Crystal, Symmetry, System, Theory, Remark, Maximum zone-center phonon frequency (no LO-TO splitting) [cm-1]
InAl3Bi4, "P3m1, #156", fixed InAl3Sb4 cell, rev-vdW-DF2, without LO-TO splitting, 311
CaAl2C2, P-3m1, -, GGA-PBEsol, without LO-TO splitting, 596
Zn4S3Te, R3m, "-4.5% uniaxial strain along [0001], other dimensions held", PET-OMAD-S (machine-learned potential), without LO-TO splitting, 363
Rb3LaBr6, C2/m, -, r²SCAN, without LO-TO splitting, 164
Al4P2AsSb, "P-4m2, #115", -, GGA-PBEsol, without LO-TO splitting, 429
Zr3NiO, "Cmcm, #63", -, HSE, without LO-TO splitting, 432
Ba2CuAu, P63/mmc, -1.5% uniaxial strain along [1-100], r²SCAN, without LO-TO splitting, 140
SnMo3Se2Te6, "P3m1, #156", -, r2SCAN+rVV10, without LO-TO splitting, 309
Ba4N2ClI, "R-3m, #166", -, r²SCAN, without LO-TO splitting, 400
Cu5Ga, "Cmmm, #65", ε_biax = +2% in the (001) plane, HSEsol, without LO-TO splitting, 237
barium orthogermanate, "I4/mmm, #139", "under uniaxial strain of +2% in the [001] direction, other dimensions fixed", MACE-MPA-0 (machine-learned potential), without LO-TO splitting, 485
Y2PdAg, "P4/mmm, #123", +2% biaxial (110) strain at constant perpendicular cell length, PET-OMat-S (machine-learned potential), without LO-TO splitting, 144
Ba2MgCd3Ge4, C222, "+1% biaxial strain in the (001) plane, other dimensions held", PET-OMAD-S (machine-learned potential), without LO-TO splitting, 225
Sr2PdZn, "R3m, #160", -, HSE, without LO-TO splitting, 174
Ca2Cu2PAs, "P-6m2, #187", uniaxial strain ∥ [1-100]: -1.6%, GGA-PBEsol, without LO-TO splitting, 297
NbRhCo2, "P4/mmm, #123", -, GGA-PBEsol, without LO-TO splitting, 251
NaPbH, "P21/m, #11", -, GGA-PBEsol, without LO-TO splitting, 1175
V3C2N, "Immm, #71", ε_biax = +1% in the (001) plane, MACE-MPA-0 (machine-learned potential), without LO-TO splitting, 669
Mg3Cd2HgTe6, P3m1, -, PET-MAD-S 1.6 (machine-learned potential), without LO-TO splitting, 280
beryllium peroxide, "Pa-3, #205", +2% biaxial (001) strain at constant perpendicular cell length, r²SCAN, without LO-TO splitting, 939
SrBi2O4, "C2/m, #12", uniaxial strain ∥ [001]: +2%, PET-MAD-S 1.6+D3(BJ) (machine-learned potential), without LO-TO splitting, 678
GaAlO2, "R-3m, #166", uniaxial strain ∥ [1-100]: -2.4%, GGA-PBEsol, without LO-TO splitting, 706
ZrNiCuSi2, "I-4m2, #119", -, SevenNet-0 (machine-learned potential), without LO-TO splitting, 510
SnZrBr6, R-3, -, r²SCAN, without LO-TO splitting, 198